monoclinic BaBi2Cl8 in #12 by PBEsol → mean interatomic distance between bismuth and its 8 nearest neighbouring atoms 2.829 Å